Computed values

Compound, System, Functional, Remark, Mean Mo-Mo distance [Å], Mean Mo-N distance [Å], Mean Mo-Si distance [Å], Mean N-Si distance [Å], Mean Si-Si distance [Å]
Mo36Si18N46 (amorphous), "spin polarization off, neighbour list from summed covalent radii with a 0.45 Å margin", DFT (r2SCAN), a learned potential made the glass, 2.93, 2.16, 2.80, 1.76, 2.61